Task: estimate the r2SCAN+rVV10 result for defect chalcopyrite ZnGa2Se4.
Answer: magnetic moment 0.00 μB per atom

Task: estimate the DFT (r2SCAN) result for Sr2CuO3 in No. 71.
Answer: magnetic moment 0.00 μB per atom

Task: estimate the hybrid DFT (HSE06) result for Mg2ZnO3 in No. 36.
Answer: magnetic moment 0.00 μB per atom

Task: estimate the r2SCAN+rVV10 result for Ga3O3(AsO4) in No. 160.
Answer: magnetic moment 0.00 μB per atom

Q: What does DFT (r2SCAN) give for Pb5Ta3O12F in P63/m?
A: The magnetic moment is 0.00 μB per atom.

Q: What does r2SCANh give for MgTi4N5 in I4/m?
A: The magnetic moment is 0.00 μB per atom.

Q: What does DFT (r2SCAN) give for Nd3IO7 in No. 20 (remark: 4f moments left out)?
A: The magnetic moment is 0.00 μB per atom.

Q: What does r2SCANh give for Ca16Ge15SbO48 in P-1?
A: The magnetic moment is 0.00 μB per atom.

Q: What does r2SCAN+rVV10 give for La3GaSe2 in No. 70?
A: The magnetic moment is 0.00 μB per atom.

Task: estimate the DFT (r2SCAN) result for BaGe3O4 in P-62c.
Answer: magnetic moment 0.00 μB per atom

Q: What does r2SCAN+U give for Al2VO4 in No. 74?
A: The magnetic moment is 0.00 μB per atom.

Task: estimate the r2SCANh result for Ag23Cu(PO4)8 in No. 82.
Answer: magnetic moment 0.00 μB per atom

Q: What does DFT (r2SCAN) give for HfSe2 in No. 227?
A: The magnetic moment is 0.00 μB per atom.

Task: estimate the DFT (r2SCAN) result for PtGa in No. 123.
Answer: magnetic moment 0.00 μB per atom

Q: What does r2SCAN+D4 give for Bi7ScGe8Te20 in No. 156?
A: The magnetic moment is 0.00 μB per atom.

Q: What does DFT (r2SCAN) give for ZrTiCu in No. 107?
A: The magnetic moment is 0.00 μB per atom.

Q: What does r2SCANh give for La12Bi3TaO28 in No. 12?
A: The magnetic moment is 0.00 μB per atom.

Q: What does DFT (r2SCAN) give for MnGaF5 in No. 15?
A: The magnetic moment is 0.00 μB per atom.

Task: estimate the r2SCAN+rVV10 result for SrCu2GeS4 in I-42m.
Answer: magnetic moment 0.00 μB per atom

Q: What does hybrid DFT (HSE06) give for SrCaAl2Si2N6 in No. 1?
A: The magnetic moment is 0.00 μB per atom.

Q: What does DFT-PBEsol give for HfZr4N4 in No. 87?
A: The magnetic moment is 0.00 μB per atom.

Q: What does DFT (r2SCAN) give for NaSbSe2 in R-3m?
A: The magnetic moment is 0.00 μB per atom.

Task: estimate the r2SCAN+rVV10 result for GeAs4Se8 in No. 216.
Answer: magnetic moment 0.00 μB per atom

Task: estimate the r2SCAN+rVV10 result for In4Se in No. 87.
Answer: magnetic moment 0.00 μB per atom

Task: estimate the HSEsol result for smirnite (Bi2O2(TeO3)).
Answer: magnetic moment 0.00 μB per atom

Task: estimate the r2SCAN+rVV10 result for FeAl3 in No. 136.
Answer: magnetic moment 0.00 μB per atom

Task: estimate the r2SCAN+rVV10 result for Zr5TaC6 in C2/m.
Answer: magnetic moment 0.00 μB per atom

Task: estimate the DFT (r2SCAN) result for Cu2HgSiSe2S2 in No. 5.
Answer: magnetic moment 0.00 μB per atom

Q: What does DFT (r2SCAN) give for Li2MnSi4O10 in No. 2?
A: The magnetic moment is 0.00 μB per atom.

Task: estimate the DFT (r2SCAN) result for LaPdSb in No. 186.
Answer: magnetic moment 0.00 μB per atom

Task: estimate the r2SCAN+rVV10 result for Sr2Sc2O5 in C2/m.
Answer: magnetic moment 0.00 μB per atom

Task: estimate the DFT (r2SCAN) result for NaInSnO4 in No. 62.
Answer: magnetic moment 0.00 μB per atom